[r2SCAN with HSE06 band edges] YAG (Y3Al5O12) in Ia-3d, interstitial Ta (remark: a lower state may be missing; an unsure finite-size correction; such peaks were too low in GaN): vertical emission energy for radiative electron capture by the +5 state = 2.25 eV
[r2SCAN with HSE06 band edges] wurtzite beryllia, In atom occupying a Be lattice site (remark: such peaks were too low in GaN; this method missed its lab check on levels): free-to-bound emission peak (radiative hole capture, initial q = 0) = 5.18 eV
[r2SCAN with HSE06 band edges + a polaron self-interaction correction] baddeleyite-type hafnium dioxide, Ba atom occupying a Hf lattice site (remark: such peaks were too low in GaN): vertical emission energy for radiative electron capture by the -1 state = 2.61 eV
[r2SCAN with HSE06 band edges] tetragonal zirconium oxide in P4_2/nmc, Pd atom occupying a Zr lattice site (remark: such peaks were too low in GaN): vertical emission energy for radiative electron capture by the 0 state = 1.63 eV
[r2SCAN with HSE06 band edges] tetragonal lead titanium oxide in P4mm, As atom occupying an O lattice site, lattice site of multiplicity 1 and Wyckoff letter b, bonded to 1 Ti, bond lengths averaging 1.76 Å (remark: a charge may not be stable; such peaks were too low in GaN; this method missed its lab check on levels): vertical emission energy for radiative electron capture by the 0 state = 1.02 eV
[r2SCAN with HSE06 band edges] alpha-quartz silicon dioxide, interstitial Mg (remark: a lower state may be missing; such peaks were too low in GaN): free-to-bound emission peak (radiative hole capture, initial q = 0) = 2.40 eV
[r2SCAN with HSE06 band edges] 4H-SiC in P63mc, H on C's site, on the 2a site with 4 Si neighbours at a mean 1.89 Å (remark: such peaks were too low in GaN): free-to-bound emission peak (radiative hole capture, initial q = 0) = 1.58 eV
[r2SCAN+rVV10 with HSE06 band edges] zinc-blende indium(III) phosphide in F-43m, Ta atom occupying an In lattice site (remark: such peaks were too low in GaN): vertical emission energy for radiative electron capture by the +2 state = 0.71 eV